Calculated properties

r2SCAN meta-GGA gives KB5O7(OH)2 in No. 14 an electrons per atom (filled shells, K 3p) of 6.0, a band centre from the valence band top (filled shells, K 3p) of -10.57 eV, an electrons per atom (filled shells, H 1s) of 0.4, a band centre from the valence band top (filled shells, H 1s) of -6.54 eV, an electrons per atom (filled shells, B 2p) of 1.1 and a band centre from the valence band top (filled shells, B 2p) of -4.66 eV.